compound; system; functional; remark; defect-induced increase in the s-electron population of the atom's sphere
amorphous oxide with a metal composition of In:Ga:Zn = 1:4:1; "Ga atom (with a share of the trapped electrons; neighbours O at 1.89, 1.94 and 1.95 Å; nearest metal Ga at 2.60 Å; 2.54 Å from the defect) at interstitial H (charge -1; as a hydroxyl; nearest metals Ga at 2.4 Å, Ga at 2.4 Å, Ga at 2.5 Å, In at 2.6 Å and Ga at 2.8 Å)"; r²SCAN; "a learned potential made the glass; metals trap two of the electrons, and in HSE06 such forms are almost never as stable as charge +1; includes a lasting rearrangement of the glass"; 0.07
amorphous indium-gallium oxide (1:1 In:Ga); "In atom (with a share of the trapped electrons; neighbours O at 2.09, 2.22, 2.30 and 2.34 Å; nearest metal In at 2.80 Å; 4.23 Å from the defect) at interstitial H (charge -1; as a hydroxyl; nearest metals In at 2.5 Å, In at 2.5 Å, In at 2.6 Å, In at 2.8 Å and Ga at 3.0 Å)"; r²SCAN; "a learned potential made the glass; metals trap two of the electrons, and in HSE06 such forms are almost never as stable as charge +1; includes a lasting rearrangement of the glass"; 0.10
amorphous In-Ga oxide (In:Ga = 1:2); "In atom (with a share of the trapped electrons; neighbours O at 2.10, 2.10 and 2.17 Å; nearest metal Ga at 2.50 Å; 4.76 Å from the defect) at interstitial H (charge -1; as a hydroxyl; nearest metals Ga at 2.3 Å, Ga at 2.4 Å, Ga at 2.6 Å, Ga at 3.0 Å and In at 3.3 Å)"; r²SCAN; "a learned potential made the glass; metals trap two of the electrons, and in HSE06 such forms are almost never as stable as charge +1"; 0.21
amorphous Ga-Zn oxide (Ga:Zn = 1:1); "Ga atom (with a share of the trapped electrons; neighbours O at 1.85, 1.99 and 2.05 Å; nearest metal Zn at 2.36 Å; 2.46 Å from the defect) at interstitial H (charge -1; as a hydroxyl; nearest metals Ga at 2.5 Å, Ga at 2.6 Å, Zn at 2.6 Å, Zn at 2.9 Å and Zn at 3.4 Å)"; r²SCAN; "a learned potential made the glass; metals trap two of the electrons; includes a lasting rearrangement of the glass"; 0.13